Simulation summary

monoclinic Ag₂CuAlO₄ (P2/m); r2SCAN; bulk modulus divided by modulus of rigidity: 3.09; vl: 5.87 km/s; shear-wave speed cs: 2.79 km/s; average speed of sound: 3.14 km/s; ΘD: 416 K; κL,min: 1.3 W/m·K
monoclinic K₃CePu₂O₉ (Cm); r2SCAN; effective hole mass parallel to b: 2.4 m_e; hole mass along an axis tilted 22° from [10−1]: 17 m_e
monoclinic Fe₅(PO₄)₂(P₂O₇)₂ (P2₁); r²SCAN+U; average Bader charge of Fe: 1.94 e; average Bader charge of P: 3.89 e; average Bader charge of O: -1.50 e
K2NaInAs2 (Ibam); r²SCAN+rVV10; Vzz(As): -14.9 ×10²¹ V/m²; EFG asymmetry (As): 0.11; absolute value of eQV_zz/h at the arsenic nucleus: 112 MHz; max. NQR freq. (As): 56.0 MHz
orthorhombic Y₇Ga₃N₂ (Cmmm); r2SCAN; average Bader charge of Y: 1.49 e; average Bader charge of Ga: -2.11 e; average Bader charge of N: -2.06 e
monoclinic Ba₆BiTe₂At₃ (C2/m); r²SCAN+rVV10; worst-axis ρ0λ: 40.4 ×10⁻¹⁶ Ω m²
Rb2TlAg2Br7 (I4/mmm); r²SCAN+rVV10; Vzz(Rb): -1.01 ×10²¹ V/m²; EFG asymmetry (Rb): 0.00; absolute value of eQV_zz/h at the rubidium nucleus: 3.26 MHz; max. NQR freq. (Rb): 1.63 MHz; Vzz(Tl): -0.73 ×10²¹ V/m²; EFG asymmetry (Tl): 0.00
orthorhombic EuY₃V₄O₁₆ (C222); r2SCAN; number of 3d electrons per vanadium atom in filled states: 2.9; normalized first moment of the occupied V 3d projected density of states about the VBM: -3.14 eV; number of 2p electrons per oxygen atom in filled states: 4.8; normalized first moment of the occupied O 2p projected density of states about the VBM: -2.07 eV
triclinic MgSi (P-1); r2SCAN; lightness (L*): 77; redness (a*): -2; b* value: -3; CIE 1976 a,b chroma: 3
C12H10CrO6 (P21); r²SCAN+rVV10; number of 2p electrons per oxygen atom in filled states: 4.3; normalized first moment of the occupied O 2p projected density of states about the VBM: -5.22 eV
orthorhombic Nb₁₄WAu (Cmmm); r2SCAN; real part of the dielectric constant at a wavelength of 633 nm: -9.3; optical dielectric constant (imaginary part, 633 nm): 25
Mg2CrBr6 (C2/m); r²SCAN+U+rVV10 shifted to the HSE06 gap; computed absorption onset relative to the band gap: 1.25 eV; direct optical absorption onset E_onset at 10 μm⁻¹: 5.72 eV; α_direct at λ = 589 nm: 0.00 per μm; ideal solar cell efficiency for a 0.5 μm thick absorber with direct absorption only: 0.4 %